| Compound | Symmetry | Method | Result |
|---|---|---|---|
| Sr2IrPtAl4 | Amm2, orthorhombic | DFT (r2SCAN) | Sr 4d contribution to N(E_F) in states per eV per Sr atom 0.46; Ir 5d contribution to N(E_F) in states per eV per Ir atom 0.40; Pt 5d contribution to N(E_F) in states per eV per Pt atom 0.17; Al 3p contribution to N(E_F) in states per eV per Al atom 0.42 |
| BiInSn2Te5 | Cmc21, orthorhombic | hybrid DFT (HSE06) | computed smallest valence-to-conduction band separation at the same k-point 1.43 eV; computed electronic band gap E_g with SOC included 0.80 eV; computed minimum direct band gap with spin-orbit coupling 0.80 eV |
| YSc2In | I-4m2, tetragonal | DFT (r2SCAN) | L* 78; CIELAB a* (+ red, − green) -1; CIE b* 6; C*_ab 6 |
| La2Cu2Si3 | Cmcm, orthorhombic | DFT (r2SCAN) | DOS(E_F) 0.18 per eV per atom |
| Rb3Ca2US6 | C2/m, monoclinic | r2SCAN+rVV10 | distance between the nearest uranium and sulfur atoms 2.65 angstrom; distance between the nearest calcium and sulfur atoms 2.85 angstrom; distance between the nearest rubidium and sulfur atoms 3.26 angstrom |
| CuZn2 | C2/m, monoclinic | DFT (r2SCAN) | L* 76; CIELAB a* (+ red, − green) 12; CIE b* -9; C*_ab 15 |
| Ba2Sr2Pt | C2/m, monoclinic | r2SCAN+rVV10 | atomic volume 49.3 Å^3/atom |
| Y2V2Co15 | R-3m, rhombohedral | DFT (r2SCAN) | DOS(E_F) 0.69 per eV per atom |